Computed values

DFT (r2SCAN) gives Mn substituting for Sc at the Σ5 (210)[001] symmetric tilt grain boundary in L12 Al3Sc (most stable site, one solute atom per 1.12 nm²) a distance from the Mn solute to the nearest Al atom of 2.67 Å, a Hirshfeld spin moment of the Mn solute of 3.39 Bohr magnetons and a V_Voronoi of the Mn solute of 16.4 Å^3.